Computed values

MACE-MPA-0+D3(BJ) (machine-learned potential) predicts that the monoclinic CuP2(001) surface [P2_1/c] (7.0 Å thick) has a surface energy σ of 1.37 J/m².
PBEsol predicts that the hexagonal ordered Hf0.5Zr0.5N(11-20) surface [P-6m2] (9.5 Å thick) (remark: doubtful: it includes the strain energy of another functional's geometry) has a surface energy σ of 2.77 J/m².
PBE predicts that the Na3As-type Li3P(11-20) surface (10.6 Å thick) has a surface energy σ of 0.74 J/m².
LDA predicts that the tetragonal GeO4Zr(001) surface [I4_1/a] (10.5 Å thick) (remark: doubtful: it includes the strain energy of another functional's geometry) has a surface energy σ of 1.37 J/m².
LDA predicts that the monoclinic InO3Sc(100) surface [C2/m] (17.3 Å thick) (remark: doubtful: it includes the strain energy of another functional's geometry) has a surface energy σ of 1.33 J/m².
PBE predicts that the rhombohedral Li3SnZn(11-20) surface [R3m] (6.8 Å thick) has a surface energy σ of 0.64 J/m².
PBEsol+D3(BJ) predicts that the (110) surface of chalcopyrite BeSnAs2 [I-42d] (7.9 Å film) (remark: doubtful: it includes the strain energy of another functional's geometry) has a surface energy σ of 1.11 J/m².
r2SCAN gives the hexagonal HfRe2(10-10) surface [P6_3/mmc] (4.5 Å thick) (remark: doubtful: it includes the strain energy of another functional's geometry) a surface energy σ of 3.22 J/m².
r2SCAN gives the monoclinic AlAs2Ga3P2(010) surface [Cm] (9.8 Å thick) (remark: doubtful: it includes the strain energy of another functional's geometry) a surface energy σ of 0.83 J/m².
PET-OMAD-S (machine-learned potential) gives the TlSe-type InS2Tl(100) surface (7.7 Å thick) a surface energy σ of 0.18 J/m².
LDA+U gives the (100) surface of TiO2(B) [C2/m] (5.9 Å film) (remark: doubtful: it includes the strain energy of another functional's geometry) a surface energy σ of 0.77 J/m². As measured, TiO2 (rutile, P42/mnm) has a mean surface energy of 2.2 J/m² (calorimetry).
PET-OMat-S (machine-learned potential) predicts that the cubic Ru(001) surface [Fm-3m] (15.2 Å thick) has a surface energy σ of 2.93 J/m².